{"compound": "coordination of the C6H6NO6³⁻ ligand to [Zn(H2O)6]²⁺ that forms [Zn(C6H6NO6)(H2O)2]⁻ and liberates 4 H2O under aqueous conditions", "system": "ligand, in any protonation state: nitrilotriacetate", "method": "r²SCAN-D4/SMD//B3LYP-D4 with no outer waters", "remark": "the same calculation in ωB97M-V/SMD missed its lab check; the method's mean absolute error on like measurements is 10.1 log units", "log10 of the stability constant at 25 °C": 28.8}
{"compound": "[Cr(H2O)6]³⁺(aq) + C2H4O7P2⁴⁻(aq) ⇌ [Cr(C2H5O7P2)(OH)(H2O)3]⁻(aq) + 2 H2O", "system": "ligand, in any protonation state: 1-hydroxyethane-1,1-diphosphonate", "method": "ωB97M-V/C-PCM//B3LYP-D4 with no outer waters", "remark": "the same calculation in ωB97M-V/SMD missed its lab check", "log10 of the stability constant at 25 °C": 81.2}
{"compound": "equilibrium [Cr(SO4)(H2O)5]⁺ + SO4²⁻ ⇌ [Cr(SO4)2(H2O)4]⁻ + H2O in aqueous solution", "system": "ligand, in any protonation state: sulfate", "method": "PBE0-D3(BJ)/SMD//B3LYP-D4 with no outer waters", "remark": "the same calculation in ωB97M-V/SMD missed its lab check; the method's mean absolute error on like measurements is 10.0 log units", "log10 of the stability constant at 25 °C": 15.4}
{"compound": "binding of C2O4²⁻ to [Mn(C2O4)(H2O)4] in water to give [Mn(C2O4)2(H2O)2]²⁻ and 2 H2O", "system": "ligand, in any protonation state: oxalate", "method": "PBE0-D3(BJ)/SMD//B3LYP-D4 with 12 explicit outer waters", "remark": "the same calculation in ωB97M-V/SMD missed its lab check; the method's mean absolute error on like measurements is 3.3 log units", "log10 of the stability constant at 25 °C": 3.3}
{"compound": "the aqueous equilibrium [Cu(CN)2(H2O)2]⁻ + CN⁻ ⇌ [Cu(CN)3]²⁻ + 2 H2O", "system": "ligand, in any protonation state: cyanide", "method": "PBE0-D3(BJ)/SMD//B3LYP-D4 with 12 explicit outer waters", "remark": "the same calculation in ωB97M-V/SMD missed its lab check; the method's mean absolute error on like measurements is 3.3 log units", "log10 of the stability constant at 25 °C": 5.4}
{"compound": "the aqueous equilibrium [Ti(H2O)6]³⁺ + SO4²⁻ ⇌ [Ti(SO4)(H2O)5]⁺ + H2O", "system": "ligand, in any protonation state: sulfate", "method": "PBE0-D3(BJ)/SMD//B3LYP-D4 with 12 explicit outer waters", "remark": "the same calculation in ωB97M-V/SMD missed its lab check; the method's mean absolute error on like measurements is 3.3 log units", "log10 of the stability constant at 25 °C": 6.5}
{"compound": "ligand-exchange reaction [Cu(H2O)4]⁺ + C10H8N2 → [Cu(C10H8N2)(H2O)2]⁺ + 2 H2O in aqueous solution", "system": "ligand, in any protonation state: 2,2′-bipyridine", "method": "ωB97M-V/C-PCM//B3LYP-D4 with no outer waters", "remark": "the same calculation in ωB97M-V/SMD missed its lab check", "log10 of the stability constant at 25 °C": 11.2}
{"compound": "reaction of [Mn(H2O)6]³⁺ with C2H3O2⁻ in water to give [Mn(C2H3O2)(H2O)5]²⁺ and H2O", "system": "ligand, in any protonation state: acetate", "method": "ωB97M-V/SMD//B3LYP-D4 with no outer waters", "remark": "this method missed its lab check; the method's mean absolute error on like measurements is 9.3 log units", "log10 of the stability constant at 25 °C": 18.9, "Δ_rG° at 25 °C [kJ/mol]": -108.1}
{"compound": "binding of C2O4²⁻ to [Cd(C2O4)(H2O)4] in water to give [Cd(C2O4)2(H2O)2]²⁻ and 2 H2O", "system": "ligand, in any protonation state: oxalate", "method": "ωB97M-V/SMD//B3LYP-D4 with 12 explicit outer waters plus a DLPNO-CCSD(T) correction found without them", "remark": "the same calculation in ωB97M-V/SMD missed its lab check; the method's mean absolute error on like measurements is 2.3 log units", "log10 of the stability constant at 25 °C": 2.8}
{"compound": "reaction [Mn(H3SiO4)(H2O)5]⁺ + H3SiO4⁻ ⇌ [Mn(H3SiO4)2(H2O)4] + H2O in water", "system": "ligand, in any protonation state: silicate", "method": "ωB97M-V/SMD//B3LYP-D4 with no outer waters", "remark": "this method missed its lab check; the method's mean absolute error on like measurements is 9.3 log units", "log10 of the stability constant at 25 °C": 8.7, "Δ_rG° at 25 °C [kJ/mol]": -49.5}
{"compound": "reaction [ZnBr(H2O)5]⁺ + Br⁻ ⇌ [ZnBr2(H2O)2] + 3 H2O in aqueous solution", "method": "PBE0-D3(BJ)/SMD//B3LYP-D4 with 12 explicit outer waters", "remark": "the same calculation in ωB97M-V/SMD missed its lab check; the method's mean absolute error on like measurements is 3.3 log units; a structure keeps a stray imaginary mode", "log10 of the stability constant at 25 °C": 4.4}
{"compound": "the aqueous equilibrium [Y(H2O)8]³⁺ + C2H6O7P2²⁻ ⇌ [Y(C2H6O7P2)(H2O)7]⁺ + H2O", "system": "ligand, in any protonation state: 1-hydroxyethane-1,1-diphosphonate", "method": "r²SCAN-D4/SMD//B3LYP-D4 with no outer waters", "remark": "the same calculation in ωB97M-V/SMD missed its lab check; the method's mean absolute error on like measurements is 10.1 log units", "log10 of the stability constant at 25 °C": 15.2}